Simulation summary

crystal, system, functional, remark, energy change on going from the polar form to this one [meV per 8-atom cell]
an NbOI2-type monolayer of NbOBr2, "in a form that is antipolar, with alternate rows of cells reversed, on the polar form's lattice", r2SCAN+rVV10, not checked against measurements, 0.6